Simulation summary

At the r2SCAN level, the (001) surface of Sc4GaS3 [I4/mmm] shows a surface energy γ of 0.8 J/m².

At the r2SCAN level, a (110)-oriented surface of Hf$_3$CoRh$_2$Bi$_3$ [I-4m2, tetragonal] (ISPIN = 1) shows a surface energy γ of 1.6 J/m².

At the r²SCAN+rVV10 level, a (105)-oriented surface of K$_3$CuO$_2$F$_2$ [Immm, orthorhombic] shows a surface energy γ of 0.5 J/m².

At the r2SCAN level, a (001)-oriented surface of Li$_2$HfPt$_2$Au [P4/mmm, tetragonal] shows a surface energy γ of 1.2 J/m².

According to r2SCAN, a (103)-oriented surface of MnCo$_3$ [P4/mmm, tetragonal] has a surface energy γ of 2.5 J/m².

At the r2SCAN level, a (010)-oriented surface of Zn$_3$Be$_2$S$_5$ [Cm, monoclinic] shows a surface energy γ of 0.5 J/m².

At the r2SCAN level, the (121) surface of CaNi2O4 [P2/c] shows a surface energy γ of 0.6 J/m².

At the r²SCAN+rVV10 level, a (211)-oriented surface of K2NaTeSe2Cl [Amm2] (remark: may be polar) shows a surface energy γ of 0.4 J/m².